Simulation summary

Formula	Symmetry	Theory	Mean density of states in a window of roughly ±0.4 eV centred on EF [states/eV per atom]
AlMo5Nb6	C2/m	vdW-DF-cx	0.660